Within ωB97X-D3(BJ), the transition state of the gas-phase oxidative addition CuCl + N2H4 → Cu(NH2)2Cl (singlet path) (remark: spin-contaminated) is found to have a d(N–N) of the breaking bond of 2.00 Å, a Mayer bond order (MBO) of the N–N bond being broken of 0.57, a bond-forming Cu···N distance of 1.89 Å and a MBO of the forming Cu–N bond of 0.65.
the gas-phase reaction MoCp2H2 + NH3 → MoCpH2(NH2) + CpH was studied in ωB97M(2)//PBE0-D3(BJ) (remark: not checked against measurements; a ground state's spin is unsure), where its reaction enthalpy at 298 K equals 242.7 kJ mol⁻¹.
Ir incorporated on the Hf sublattice in monoclinic HfO2 in P2_1/c (net spin 1 μB at charge -4 and 0 μB at charge -5, in a metastable form at charge -4) was studied in r2SCAN meta-GGA (remark: it has rearranged away from the named sites; one charge is never the lowest (negative U); such barriers missed their lab check, and real ones can be far lower), where its classical electron capture barrier at charge -4 from the configuration coordinate diagram equals 0.01 eV and its Marcus barrier for electron capture in charge state -4 equals 0.01 eV.
The reaction O-[C3H9Si]* + AlEt3 → O-AlEt2* + [C3H9Si]Et (AlEt3 = triethylaluminium) at a full inhibitor layer of (dimethylamino)trimethylsilane (bound by SiMe3(NMe2) + H* → SiC3H9* + C2H7N; 2.8 per nm²) on a-SiO2 with a surface OH coverage of 4.1 per nm² (1.45 nm² cell) was studied in rev-vdW-DF2//r²SCAN+rVV10 (remark: not checked against measurements; one patch of a glass that a learned potential made; the slab has a lower form), where its apparent barrier (transition state vs. separated reactants) equals 1.32 eV, its ΔE‡ (from the adsorbed state) equals 1.90 eV, its energy of the adsorbed products relative to the separated reactants equals -1.73 eV and its overall reaction energy, separated reactants to separated products equals -1.27 eV.
Within HSE06 hybrid DFT, Ru incorporated on the Zn sublattice in wurtzite ZnO in P6_3mc (charge +1, spin 5/2, about C3v symmetry, nucleus: O with 4 Zn at 1.95 to 1.97 Å, 4.98 Å from the atom with the most spin, mean of 9 alike) is found to have a ¹⁷O isotropic hyperfine coupling constant of -0.54 MHz, an axial component of the ¹⁷O hyperfine tensor, (A∥ − A_iso)/2 of -0.22 MHz, a ¹⁷O NQCC of -0.21 MHz, an electric field gradient asymmetry parameter of 0.13, a spin density integrated over the atom's Voronoi cell of 0.004 electrons and an atomic p spin population ρ_p (PAW sphere) of 0.003 electrons.
the gas-phase ligand-exchange TS for GeCl4 + Al(CH3)3 → GeCl3CH3 + Al(CH3)2Cl (singlet path) was studied in ωB97X-D3(BJ), where its r_Ge–Cl (breaking bond) equals 2.22 Å, its MBO of the breaking Ge–Cl bond equals 0.76, its r_Al–C (breaking bond) equals 2.04 Å, its MBO of the breaking Al–C bond equals 0.73, its bond-forming Ge···C distance equals 2.50 Å and its MBO of the forming Ge–C bond equals 0.41.
Within RPBE//rev-vdW-DF2, the reaction Cu(P(CH3)3)(acac)* → Cu(P(CH3)3)* + acac* on Al-terminated θ-CuAl2(001) (acac: acetylacetonate) (remark: this method puts whole depositions too far uphill; a bond is so stretched that an adsorbate may be little more than its pieces; the surface itself rearranges) is found to have a Δ_rE for separately adsorbed species of -0.83 eV.
an isolated pair of neutral S and Cr atoms (lowest electronic state found, relative to the separate atoms) was studied in scalar-relativistic r²SCAN (remark: not checked against measurements), where its pair interaction energy at an interatomic distance of 0.2 Å equals 7416.2 eV, its pair interaction energy at an interatomic distance of 0.25 Å equals 4752.2 eV, its pair interaction energy at an interatomic distance of 0.3 Å equals 3122.0 eV, its pair interaction energy at an interatomic distance of 0.35 Å equals 2121.6 eV, its pair interaction energy at an interatomic distance of 0.4 Å equals 1497.4 eV and its pair interaction energy at an interatomic distance of 0.45 Å equals 1084.3 eV.
Within LAK on r²SCAN geometries, an H atom (neighbours Ga at 1.72 Å (which has 3 O), Ga at 1.72 Å (3 O), In at 2.43 Å (4 O); nearest O at 2.64 and 2.73 Å) at an O vacancy holding one H (charge +1; as H on metal; the missing O was bonded to 1 In and 2 Ga; nearest metals Ga at 1.8 Å, Ga at 1.8 Å, In at 2.2 Å, Zn at 3.4 Å and In at 3.4 Å) in amorphous InGaZnO4 of low density (5.53 g/cm³) (remark: such values missed their lab check, which had only other elements; a learned potential made the glass) is found to have a nuclear quadrupole coupling constant C_Q of ²H of 0.078 MHz and a quadrupolar asymmetry parameter η_Q of 0.34.
Within HSE06-D3(BJ)//r²SCAN+rVV10, the reaction In* + 3 HCl(g) + N2H4(g) → In vacancy holding 3 H + InCl3(N2H4)(g) at a top In atom (originally bonded to 5 O) on adsorbate-free In2O3(111) (bixbyite) (1.78 nm² cell) (remark: not checked against measurements; the last uptake includes an O atom's return to its site) is found to have an energy of the overall reaction per atom removed of -2.75 eV.
Within r²SCAN+rVV10, the N-site O impurity paired with one Ga vacancy at the (10-10) wall between 180° domains in wurtzite GaN (the zigzag inversion boundary IDB*, charge -2, defect at (0.333, 0.667, 0) and (0.333, 0.667, -0.5) of the non-polar parent's cell, one defect per 99 Å² of wall) (remark: not checked against measurements; the defect partly reverses its neighbours; uncorrected for its images' field, which can attract the wall) is found to have a defect–domain-wall binding energy (positive = attractive) of 0.175 eV and an absolute domain-to-domain energy difference of the defect of 1.026 eV.
Within transition-state theory on rev-vdW-DF2//r²SCAN+rVV10, the reaction PH3 → PH2* + H* (opening one of the surface's Si-Ge bonds) on hydrogen-passivated Si0.5Ge0.5(100)-(2×1) surface with a single H on every dimer atom (1.22 nm² cell, gas at 10 Pa) (remark: this method missed its lab check on sticking probabilities; one random arrangement of the alloy) is found to have an Arrhenius activation energy for reaction from the adsorbed state (250 °C) of 1.48 eV, a log k (base 10, k in s⁻¹) for the surface reaction from the adsorbed state at 250 °C of -3.2, a common logarithm of the rate coefficient for the reverse process (per second) at 250 °C of -2.3 and a lg(r_f / s⁻¹) per site, reverse reaction excluded, T = 250 °C of -11.8.
C14 Laves phase ZrRu2 (r2SCAN structure) was studied in r2SCAN meta-GGA, where its average Fermi velocity equals 2.53 ×10⁵ m/s.
Within PBEsol on r²SCAN+rVV10 geometries, Sr2TiO4 (Ruddlesden-Popper) (stress-free, space group I4/mmm, the ideal Ruddlesden-Popper cell's axes a ≤ b) (remark: not checked against measurements) is found to have an a-axis Born effective charge averaged over the Sr atoms of 2.38 e, an average Born effective charge of Sr along the b axis of 2.38 e, an average dynamical effective charge of strontium in the c direction of 2.71 e, an a-axis Born effective charge averaged over the Ti atoms of 7.02 e, an average Born effective charge of Ti along the b axis of 7.02 e and an average dynamical effective charge of titanium in the c direction of 5.15 e.
Within r2SCAN meta-GGA, an O atom (bonded to 2 Ga and 1 Zn; 2.68 Å from the defect) at an O vacancy holding one H (charge +1; as H on metal; the missing O was bonded to 1 In and 2 Ga; nearest metals Zn at 2.0 Å, In at 2.3 Å, Ga at 2.7 Å, Ga at 3.1 Å and Ga at 3.4 Å) in amorphous 1:4:1 indium-gallium-zinc oxide (remark: such values missed their lab check; a learned potential made the glass; includes a lasting rearrangement of the glass) is found to have a C_Q(¹⁷O) of 6.25 MHz and a quadrupolar asymmetry parameter η_Q of 0.60.
Within optB88-vdW on rev-vdW-DF2 geometries, an ordered monolayer of the phosphonic acid C6H7O3P (R-PO(OH)2 → RPO3* + H2, R = phenyl) on bare Mo(110) substrate (3.58 molecules per nm², 1 per cell) (remark: not checked against measurements; noisy by about 0.05 eV) is found to have a WF of the uncoated surface of 4.86 eV.
Within optB88-vdW//r²SCAN+rVV10, the reaction [C2H3O2]* + Mo(MeCp)(CO)2(NO) → [C2H3O2]Mo(MeCp)(CO)(NO)* + CO (Mo(MeCp)(CO)2(NO) = dicarbonyl(methylcyclopentadienyl)(nitrosyl)molybdenum) at a full inhibitor layer of acetic acid (bound by AcOH → C2H3O2* + ½ H2; 7.4 per nm²) on clean tungsten (110) surface (1.48 nm² cell) (remark: not checked against measurements) is found to have an energy of the adsorbed products relative to the separated reactants of 0.69 eV and an overall reaction energy, separated reactants to separated products of 0.71 eV.
Within PBEsol on r²SCAN+rVV10 geometries, Ruddlesden-Popper Ba2ZrO4 ((001) film at 0% biaxial strain, space group I4/mmm, the ideal Ruddlesden-Popper cell's axes a ≤ b) (remark: not checked against measurements; functionals give different space groups) is found to have an a-axis Born effective charge averaged over the O atoms of -2.75 e, an average Born effective charge of O along the b axis of -2.75 e and an average dynamical effective charge of oxygen in the c direction of -2.80 e.
A surface Al atom (bonded to F and 3 N; 1.6 Å below the surface's top heavy atom; one of 6 alike) of AlN(10-10), with one F on each top Al and one H on each top N was studied in PBEsol ΔSCF on r²SCAN+rVV10 geometries (remark: its lab check passed, but had no case like this; its calibration, in a metal, may not carry over), where its E_B(Al 2p3/2) (E_vac = 0, calibrated to one experimental line) equals 80.08 eV.
Within a collision-limit estimate on CCSD(T)//PBE0-D3(BJ), the gas-phase reaction RuH2(PF3)4 → RuH2(PF3)3 + PF3 (remark: not checked against measurements) is found to have a log10 of the upper limit to the high-pressure-limit rate constant (s⁻¹) at 200 °C of -2.3, a log10 of the upper limit to the high-pressure-limit rate constant (s⁻¹) at 300 °C of 1.4 and a log10 of the upper limit to the high-pressure-limit rate constant (s⁻¹) at 400 °C of 4.0.
BN(C(CH3)(NCH(CH3)2))(CH(CH3)2) adsorbed on Co(0001) was studied in rev-vdW-DF2, where its Bader net charge Q_ads equals -0.06 e, its ΔWF on adsorption, 1.33 nm² per adsorbate equals -1.46 eV and its upper end of the adsorbate's harmonic vibrational spectrum equals 3134 cm-1.
Within r²SCAN-D4//ωB97X-D3(BJ), SnH2(OH)2 → SnH(OH)2 + H (gas phase) (remark: not checked against measurements) is found to have a bond cleavage energy at 0 K of 2.91 eV.
La2O3 in P-3m1 (A-type structure, in shear on (0001) along [-12-10], other stresses relaxed) was studied in r2SCAN meta-GGA (remark: the indices depend on the axes' setting, which may be turned 180° about c from the usual one), where its G (small strain) equals 40 GPa.
The reaction RuCp2 → Ru(C5H5)* + C5H5* (RuCp2 = bis(cyclopentadienyl)ruthenium) on a-Al2O3 with a surface OH coverage of 7.2 per nm² (1.11 nm² cell) was studied in r²SCAN+rVV10 (remark: not checked against measurements; one patch of a glass that a learned potential made; the slab has a lower form), where its ΔE, separated reactants → adsorbed products, annealed surface equals 2.02 eV.